Calculated properties

crystal, space group, method, calculated onset above band gap [eV], onset of direct absorption at 10 per μm [eV], direct absorption at 589 nm [per μm], efficiency of an ideal solar cell 0.5 μm thick by direct absorption [%]
3R-MoSeS, "R3m, No. 160", r²SCAN+rVV10 shifted to the HSE06 gap, 0.66, 2.04, 14, 13.5
MnBi2TlO6, "P1, No. 1", r²SCAN+U shifted to the HSE06 gap, 0.11, 3.42, 0.00, 13.4